Computed values

Crystal, Symmetry, Theory, Remark, Highest optical phonon frequency at Γ [cm⁻¹]
Zr3Al, Pm-3n, PET-OMat-S (machine-learned potential), without LO-TO splitting, 239
In3GaAs3Bi, Amm2, MACE-MPA-0 (machine-learned potential), without LO-TO splitting, 200